Computed values

crystal & space group & case & theory & largest wavenumber from the one-atom partial Hessian (rest of the lattice frozen) [1/cm] & single-atom vibrational frequency along the axis of intermediate stiffness with all other atoms frozen [1/cm] & Einstein-oscillator wavenumber ν̃_E for one atom vibrating along its axis of smallest force constant in an otherwise rigid lattice [1/cm] \\
\hline
4H-SiC & - & C$_\text{i}$–Sc$_\text{Si}$ pair, 4H polytype, charge -2, Cs symmetry, atom: the defect's C, with 1 C, 2 Si and 1 Sc as neighbours & DFT-r2SCAN & 1190 & 669 & 577 \\
alpha-quartz SiO2 & P3221 & F on O's site next to Zr on Si's site, charge +1, C1 symmetry, atom: the defect's F, with 1 Si as neighbours & DFT-r2SCAN & 711 & 228 & 219 \\